Calculated properties

Formula & Symmetry & experiment & Theory & Remark & Result \\
\hline
NbB$_2$ on top of In$_2$AsP(110) & - & - & r2SCAN meta-GGA & - & areal energy density of the interface 1.37 J m-2 \\
PbS(100) [Fm-3m]/CuGaO$_2$(01-12) [R-3m] heterointerface & - & - & r2SCAN+rVV10 with HSE06 band edges & - & E$_v$(PbS) - E$_v$(CuGaO$_2$) 0.737 eV; E$_c$(PbS) - E$_c$(CuGaO$_2$) -1.26 eV \\
Sr$_2$TiO$_4$(001) [I4/mmm]/MoSe$_2$(0001) [P6$_3$/mmc] heterointerface & - & - & r2SCAN+rVV10 with HSE06 band edges & - & E$_v$(Sr$_2$TiO$_4$) - E$_v$(MoSe$_2$) -0.198 eV; E$_c$(Sr$_2$TiO$_4$) - E$_c$(MoSe$_2$) 1.94 eV \\
Ca$_2$Ge(100) [Pnma]/Ca$_2$Si(100) [Pnma] heterointerface, lattice match 2 & - & - & r2SCAN+rVV10 with HSE06 band edges & - & E$_v$(Ca$_2$Ge) - E$_v$(Ca$_2$Si) 0.106 eV; E$_c$(Ca$_2$Ge) - E$_c$(Ca$_2$Si) 0.124 eV \\
F-43m InP(100) on I4/mmm BaO2(001) & - & - & r2SCAN+rVV10 with HSE06 band edges & - & E$_v$(InP) - E$_v$(BaO$_2$) 1.87 eV; E$_c$(InP) - E$_c$(BaO$_2$) -0.600 eV \\
Li4Ta3NbO12 & R3 & - & r2SCAN meta-GGA & - & r2SCAN work of adhesion to Ag(111) 0.25 J m-2; r2SCAN wetting ratio with Ag(111) 0.14 \\
K$_2$HgO$_2$(001) [I4/mmm]/Y$_3$TaO$_7$(010) [C222$_1$] heterointerface & - & - & r2SCAN+rVV10 with HSE06 band edges & - & E$_v$(K$_2$HgO$_2$) - E$_v$(Y$_3$TaO$_7$) 0.376 eV; E$_c$(K$_2$HgO$_2$) - E$_c$(Y$_3$TaO$_7$) -1.40 eV \\
CaSnO$_3$(10-14) [R-3]/AlAs(110) [F-43m] junction & - & - & r2SCAN+rVV10 & - & interface separation energy 1.80 J m-2; shortest film–substrate distance 1.78 angstrom; interface dipole Δ -0.794 eV \\
WN(0001) [P-6m2]/Ag$_2$BaS$_2$(0001) [P-3m1] junction, lattice match 2 & - & - & r2SCAN+rVV10 & this method failed a lab check: work of separation & interface separation energy 2.20 J m-2 \\
Ia-3 Gd2O3(110) on F-43m CdSe(110) & - & - & r2SCAN+rVV10 & - & interface separation energy 0.682 J m-2; shortest film–substrate distance 2.19 angstrom; interface dipole Δ -1.52 eV \\
Sb$_2$Te$_3$(0001) [R-3m]/B(10-11) [R-3m] junction & - & - & r2SCAN+rVV10 & - & shortest film–substrate distance 2.29 angstrom; interface dipole Δ -0.691 eV \\
HfO$_2$(010) [Pbca]/CaSb$_2$O$_6$(10-12) [P-31m] junction & - & - & r2SCAN+rVV10 & - & interface separation energy 1.65 J m-2; shortest film–substrate distance 1.96 angstrom; interface dipole Δ -0.367 eV \\
Fm-3m HfO2(110) on F-43m ZnSe(110) & - & - & r2SCAN+rVV10 with HSE06 band edges & - & E$_v$(HfO$_2$) - E$_v$(ZnSe) -2.10 eV; E$_c$(HfO$_2$) - E$_c$(ZnSe) 0.995 eV \\
BaAg$_5$(10-10) [P6/mmm]/BaTiO$_3$(210) [P4mm] junction & - & - & r2SCAN+rVV10 & - & shortest film–substrate distance 2.49 angstrom; interface dipole Δ -0.307 eV \\
B3 magnesium sulfide & - & MgS (Fm-3m): formation enthalpy = -346 kJ/mol (298.15 K) & r2SCAN+rVV10 & - & formation energy from the elements -1.64 eV per atom \\
Pm-3m TlBr(100) on I-4 Cu2ZnSnS4(100) & - & - & r2SCAN+rVV10 with HSE06 band edges & - & E$_v$(TlBr) - E$_v$(Cu$_2$ZnSnS$_4$) -0.475 eV; E$_c$(TlBr) - E$_c$(Cu$_2$ZnSnS$_4$) 0.0463 eV \\